DFT results

HSEsol gives defect chalcopyrite CdIn2Te4 (space group I-4) a theoretical minimum vertical gap between the valence and conduction bands of 1.65 eV, a D_calc of 5.84 g/cc and a decomposition energy (negative if stable) of -18 meV/atom. Experiment gives it a smallest direct gap of 1.25 eV (293 K, unpolarized, optical absorption) and a density of 5.9 g/cm³ (defect chalcopyrite).
r²SCAN+rVV10 gives YSc₃S₆ (space group P2₁/m) a κ_lat along the a axis at 300 K from the phonon Boltzmann equation in r2SCAN of 2.28 W/m·K, a r2SCAN lattice thermal conductivity κL in the b direction at 300 K from the phonon Boltzmann equation of 5.49 W/m·K, a lattice thermal conductivity κL in the c direction at 300 K from the phonon BTE with the r2SCAN functional of 3.37 W/m·K, a MFP below which phonons contribute 50% of κ_lat at 300 K (r²SCAN, BTE) of 19.3 nm, an average lattice thermal conductivity κL at 300 K without isotope scattering (Boltzmann transport equation, r2SCAN) of 3.78 W/m·K and a four-phonon contribution to the total scattering rate of heat-carrying phonons at 300 K (BTE, r2SCAN) of 4.8 %.
r2SCAN gives CaPr₂Sn₂ (space group P4/mbm) an E_f of -0.8 eV per atom.
r²SCAN+U gives Mg3Fe2O7 (space group Cmc21) a K0 of 160 GPa.
PBEsol predicts that Cr3Si-type Mo₃Sn has a volume per atom of 16 Å^3/atom.
r2SCAN predicts that Ca₂HfO₄ (space group Pbca) has a D_calc of 5.57 g/cc, a decomposition energy (negative if stable) of 37 meV/atom and an energy of cohesion of 6.62 eV per atom.
r²SCAN with the coupling to phonons predicts that CuIn₂Se₄ (space group I4̄) has a linear specific heat coefficient at the r2SCAN level of 15.59 mJ/(mol K²).
r2SCAN predicts that CaCuSn (space group P6₃/mmc) has an rms electron velocity at the Fermi level of 6.82 10⁵ m/s, an intraband plasma frequency for a-axis polarisation of 4.31 eV, a b-axis plasma frequency of 4.31 eV and a plasma energy along the c direction of 6.61 eV.